Computed values

We ran HSE06 on r2SCAN geometries on an O atom (of a hydroxyl; neighbours Zn at 1.93 Å (which has 4 O), In at 2.08 Å (6 O); H at 0.986 Å; 0.99 Å from the defect) at interstitial H (charge +1; as a hydroxyl; nearest metals Zn at 2.5 Å, In at 2.6 Å, Ga at 3.0 Å, In at 3.0 Å and In at 3.2 Å) in am-InGaZnO4 (remark: such values missed their lab check; a learned potential made the glass; includes a lasting rearrangement of the glass) and found that its ¹⁷O quadrupolar coupling constant C_Q is 7.02 MHz and its EFG asymmetry parameter η is 0.50. We ran r2SCAN on r2SCAN+rVV10 geometries on an F atom (in a molecule with no bond to the surface; bonded to C; F-C 1.31 Å; one of 4 alike) of intact adsorbed hexafluorobutadiene on non-crystalline SiO2 carrying 4.1 OH per nm² of surface (coverage 0.69 per nm²) (remark: one small patch, and a learned potential made the glass; the surface is metastable, as it has a lower form) and found that its F Bader charge (ground state) is -0.66 e, its Bader atomic charge q(F) in the core-hole final state, hole charge counted is 0.06 e, its Bader electrons gained by the adsorbate upon core-hole creation (overestimates the charge transfer) is 0.04 and its range (max − min) of F 1s shifts over like atoms in the initial-state approximation is 0.12 eV. When EtCOOH adsorbed on bare Ru(0001) (coverage 0.99 per nm², intact) is calculated with r2SCAN+rVV10, the net charge of the adsorbed species by Bader partitioning is -0.04 e and the ΔΦ_ads is -1.02 eV. We ran HSE06-D3(BJ)//r2SCAN+rVV10 on the reaction O-H* + Hf(NMe2)4 → O-Hf(NMe2)3* + HNMe2 (Hf(NMe2)4 = tetrakis(dimethylamido)hafnium) at a full inhibitor layer of trichloro(propyl)silane (bound by Si(nPr)Cl3 + H* → SiC3H7Cl2* + HCl; 2.5 per nm²) on amorphous HfO2 with 6.7 OH per nm² (1.19 nm² cell) (remark: not checked against measurements; a surface atom is drawn up, over an unknown barrier; one patch of a glass that a learned potential made; other bonds change too) and found that its adsorbed-product state energy with respect to the isolated reactants is -0.66 eV.